First-principles data

- 4H-SiC(0001) surface with each topmost Si atom capped by one H atom, C atom (in C6H18HfN3; bonded to 3 H and N; one of 6 alike) of the adsorbed product of the step Si-H* + Hf(NMe2)4 → Si-Hf(NMe2)3* + HNMe2, adsorbed at a surface density of 1.02 × 10¹⁴ per cm²: PBEsol ΔSCF on r2SCAN+rVV10 geometries (remark: not checked against measurements; the product may have lower forms) core-level C 1s binding-energy shift (relative to C bonded to 3 H and N in gaseous Hf(NMe2)4) -0.04 eV
- amorphous SiO2 with 4.1 OH per nm², C atom (in a molecule with no bond to the surface; bonded to 3 H and C; one of 3 alike) of intact adsorbed dicobalt hexacarbonyl tert-butylacetylene, coverage 0.69 per nm²: r2SCAN ΔSCF on r2SCAN+rVV10 geometries (remark: not checked against measurements; one small patch, and a learned potential made the glass; the surface is metastable, as it has a lower form) core-level C 1s binding-energy shift (relative to C bonded to 3 H and C in gaseous CCTBA) -1.20 eV, initial-state part of the C 1s shift (relative to C bonded to 3 H and C in gaseous CCTBA) -0.35 eV, final-state (screening) part of the C 1s shift (relative to C bonded to 3 H and C in gaseous CCTBA) -0.85 eV
- O-precovered Ru(0001) (0.25 ML, hcp sites, 2×2), C atom (bonded to 3 H and Si; C-Si 1.89 Å) of intact adsorbed SiMe3(NEt2), adsorbed at a surface density of 0.99 × 10¹⁴ per cm²: r2SCAN ΔSCF on r2SCAN+rVV10 geometries (remark: not checked against measurements) core-level C 1s binding-energy shift (relative to C bonded to 3 H and Si in gaseous SiMe3(NEt2), after adding the adsorbate-free surface's work function) -0.85 eV, initial-state part of the C 1s shift (relative to C bonded to 3 H and Si in gaseous SiMe3(NEt2), after adding the adsorbate-free surface's work function) 1.61 eV, final-state (screening) part of the C 1s shift (relative to C bonded to 3 H and Si in gaseous SiMe3(NEt2), after adding the adsorbate-free surface's work function) -2.46 eV
- hydroxyl-terminated α-Al$_{2}$O$_{3}$(0001) at a bridging OH coverage of 15.3 nm⁻², C atom (in C6H18N3Zr; bonded to 3 H and N; one of 6 alike) of the adsorbed product of the step O-H* + Zr(NMe2)4 → O-Zr(NMe2)3* + HNMe2, adsorbed at a surface density of 0.73 × 10¹⁴ per cm²: r2SCAN ΔSCF on r2SCAN+rVV10 geometries (remark: not checked against measurements; the product may have lower forms) core-level C 1s binding-energy shift (relative to C bonded to 3 H and N in gaseous Zr(NMe2)4) -1.58 eV, initial-state part of the C 1s shift (relative to C bonded to 3 H and N in gaseous Zr(NMe2)4) -0.79 eV, final-state (screening) part of the C 1s shift (relative to C bonded to 3 H and N in gaseous Zr(NMe2)4) -0.79 eV
- amorphous InGaZnO$_{4}$ surface at a coverage of 6.9 OH per nm², C atom (in C2H5Zn; bonded to 2 H, C and Zn) of the adsorbed product of the step O-H* + ZnEt2 → O-ZnEt* + C2H6, adsorbed at a surface density of 0.86 × 10¹⁴ per cm²: PBEsol ΔSCF on r2SCAN+rVV10 geometries (remark: not checked against measurements; one small patch, and a learned potential made the glass; the surface is metastable, as it has a lower form; the product may have lower forms) core-level C 1s binding-energy shift (relative to C bonded to 2 H, C and Zn in gaseous ZnEt2) -0.84 eV
- hydroxylated wz-ZnO(0001) (5.6 μ-OH nm⁻²), C atom (in C3H9Si; bonded to 3 H and Si; one of 3 alike) of the adsorbed product of the step O-H* + SiMe3(NMe2) → O-SiMe3* + HNMe2, adsorbed at a surface density of 0.92 × 10¹⁴ per cm²: PBEsol ΔSCF on r2SCAN+rVV10 geometries (remark: not checked against measurements; the slab has an unscreened polarization field; the product may have lower forms) core-level C 1s binding-energy shift (relative to C bonded to 3 H and Si in gaseous SiMe3(NMe2)) -1.99 eV
- hydroxylated monoclinic HfO$_{2}$(-111) surface (2.3 terminal OH/nm², 2.3 bridging OH/nm²), C atom (in C5HF6O2; bonded to 3 F and C; one of 2 alike) of reacted hexafluoroacetylacetone (enol) (split into C5HF6O2 (on Hf) and H (on O)), adsorbed at a surface density of 0.76 × 10¹⁴ per cm²: PBEsol ΔSCF on r2SCAN+rVV10 geometries (remark: not checked against measurements; other products may be lower) core-level C 1s binding-energy shift (relative to C bonded to 3 F and C in gaseous Hhfac, 1.32, 1.34, 1.35 and 1.54 Å from its heavy neighbours) -1.25 eV
- clean NiSi(010) surface (indexed in Pnma with b as the shortest axis), C atom (in C3NiO3; bonded to O and Ni; one of 2 alike) of reacted Ni(CO)4 (split into C3NiO3 (on Ni and Si) and CO (on Ni)), adsorbed at a surface density of 0.89 × 10¹⁴ per cm²: PBEsol ΔSCF on r2SCAN+rVV10 geometries (remark: not checked against measurements; the thin slab distorts; the surface is metastable, as it has a lower form; other products may be lower) core-level C 1s binding-energy shift (relative to C bonded to O and Ni in gaseous Ni(CO)4, after adding the adsorbate-free surface's work function) -3.01 eV